| Crystal | Space group | Case | Method | Remark | Result |
|---|---|---|---|---|---|
| Zr₅RuCo₄ | P4/mmm, no. 123 | - | r²SCAN+rVV10 | - | density of states within about 0.2 eV of the Fermi level 0.515 states/eV per atom; spin polarisation near the Fermi level 59.25 %; largest spin moment on one atom 1.484 μB |
| LaLuNb2O8 | P2 | neutral O vacancy (site 2 of 4), 24-atom cell | DSH | - | calculated widest gap near the Fermi level 3.160 eV; calculated gap between filled and empty levels 2.587 eV |
| AgAu₂InSb₂ | P4̄m2, no. 115 | neutral indium-site vacancy (VIn), 24 atoms/cell | r2SCAN | - | mean outward shift of the defect site's first shell of neighbours 0.032 Å; largest shift of a host atom 0.156 Å |
| RuPtZnAl | F-43m | (110) surface, 17.0 Å film | r2SCAN | - | mean distance to the nearest neighbour 2.581 Å; distance between the film's outermost nuclei 15.20 Å; shortest distance between two atoms 2.536 Å |
| V₅S₈ | C2/m, no. 12 | sulfur-site iodine (I_S) (site 2 of 3), 1 of 16 replaced | HSEsol | doubtful: the cell isn't fully relaxed | density of states within about 0.4 eV of the Fermi level 0.040 states/eV per atom; spin polarisation near the Fermi level 91.44 %; net spin moment of the cell 19 μB; largest spin moment on one atom 1.972 μB |
| Y₂Pd₂In | P4/mbm, no. 127 | (100) surface plane, thickness t = 15.3 Å | HISS | - | work function 3.2 eV |
| KAuBr3 | - | (100) film, about 11 Å thick (on the ordered crystal's own axes), with Cl for the outermost Br | r2SCAN | - | ionization potential 5.5 eV |
| VPt₂Pd₆ | Fmmm, no. 69 | platinum-site cobalt (Co_Pt), 1 of 6 replaced | PBEsol | - | substitution energy 0.5 eV |
| ilmenite-type LiNbO3 | R-3 | Co substituting for Li, 12.5% Co | HSE06 | - | calculated gap between filled and empty levels 1.611 eV; net spin moment of the cell 2 μB; largest spin moment on one atom 2.342 μB |
| Zr₄P₃S | R3̄m, no. 166 | neutral sulfur-site vacancy (VS), 32 atoms/cell | HSE06 | - | density of states within about 0.4 eV of the Fermi level 0.395 states/eV per atom |
| ScAl2 | P6/mmm | (11-20) surface, 6.7 Å film | r2SCAN | - | density of states within about 0.2 eV of the Fermi level 0.640 states/eV per atom |
| Pt3Au2 | R-3m | (10-11) surface, 9.7 Å film | r2SCAN | - | surface energy 1.5 J/m² |
| PuO2 | Fm-3m | Cl substituting for O, 1 in 16 | TM | - | net spin moment of the cell 33 μB; largest spin moment on one atom 4.305 μB |
| AuNi5Te8 | I-4m2 | neutral Ni vacancy (6-fold site), 28-atom cell, from the pure elements | optB88-vdW | doubtful: it includes the strain energy of another functional's geometry | defect formation energy 1.1 eV |
| Ta₂NbVN₄ | Pmm2, no. 25 | nitrogen-site carbon (C_N) (next to 1 Nb, 3 Ta and 2 V), 1 of 16 replaced | MS1 | - | density of states within about 0.4 eV of the Fermi level 0.251 states/eV per atom |
| Ti₅ZnSb₂ | I4/mcm, no. 140 | (101) surface plane, thickness t = 6.9 Å | PET-OMAD-S (machine-learned potential) | - | surface energy 1.7 J/m² |
| Ta₂Al | I4₁/amd, no. 141 | neutral nitrogen in an interstitial position (Nᵢ), 24 atoms/cell | r²SCAN+SOC | - | density of states within about 0.4 eV of the Fermi level 0.476 states/eV per atom |
| Ni₂CuIn₂ | P3̄m1, no. 164 | (101̄0) surface plane, thickness t = 10.7 Å | SevenNet-0 (machine-learned potential) | - | surface energy 1.4 J/m² |
| YScPd | P6̄2m, no. 189 | (101̄0) surface plane, thickness t = 12.2 Å | r²SCAN+SOC | doubtful: it includes the strain energy of another functional's geometry | surface energy 1.3 J/m² |
| Zr₃Co₂PtAl₃ | P6̄2m, no. 189 | - | OFR2 | - | density of states within about 0.4 eV of the Fermi level 0.595 states/eV per atom |
| Pd₂TeSeO₆ | Cm, no. 8 | - | r²SCAN+rVV10 | - | mean electron mass 1.02 electron masses |
| Nb14VSn | P4/mmm | Ta substituting for Nb (site 3 of 5), 1 in 28 | optB86b-vdW | doubtful: it includes the strain energy of another functional's geometry | substitution energy 0.0 eV |
| Y₂Rh₅P₂ | P4/mmm, no. 123 | phosphorus-site selenium (SeP), 1 of 8 replaced | r²SCAN+SOC | - | density of states within about 0.4 eV of the Fermi level 0.436 states/eV per atom |
| Mn₃Fe₅ | Pmm2, no. 25 | - | PBEsol | doubtful | bulk modulus 289 GPa |